r²SCAN predicts that an In atom (bonded to 6 O; 2.65 Å from the defect) at interstitial H (charge +1; as a hydroxyl; nearest metals Zn at 2.6 Å, In at 2.6 Å, In at 2.7 Å, Ga at 3.4 Å and Ga at 3.4 Å) in amorphous InGaZnO4 (cooled at 270 K/ps) (remark: such values missed their lab check, which had only other elements; a learned potential made the glass; the sign means little, as η is near 1) has a quadrupole coupling C_Q of ¹¹⁵In of -146 MHz and a field-gradient asymmetry η of 0.95.